gaseous ZnMeBr, name: bromo(methyl)zinc
functional: ωB97M-V without VV10//ωB97X-D3(BJ)
permanent dipole moment: 2.37 D

gaseous RhH(SiHCl2)Cp(CO)
functional: ωB97X-D3(BJ)
total dipole moment: 4.18 D

isolated neutral Be–Fe atom pair, lowest-energy state found, μ > 0 for Fe(δ+) polarity
functional: scalar-relativistic r2SCAN
electric dipole moment at an internuclear distance of 0.8 Å: -2.34 D
electric dipole moment at an internuclear distance of 0.9 Å: -0.99 D
electric dipole moment at an internuclear distance of 1 Å: 0.32 D
electric dipole moment at an internuclear distance of 1.1 Å: 1.11 D
electric dipole moment at an internuclear distance of 1.2 Å: 0.65 D
electric dipole moment at an internuclear distance of 1.3 Å: 1.07 D

gaseous NbCl
functional: PBE0-D3(BJ)
dipole moment μ: 3.74 D
ε$_{HOMO}$: -5.39 eV
computed HOMO–LUMO gap: 2.77 eV
zero-point energy (ZPE): 2.3 kJ mol⁻¹
standard absolute molar entropy, 298 K: 260 J/(mol K)
harmonic vibrational frequency of the most intense IR band: 389 1/cm